Simulation summary

According to r2SCAN+rVV10, Fr2CsBr5 (space group No. 12) has a magnetic moment of 0.0 μB per atom.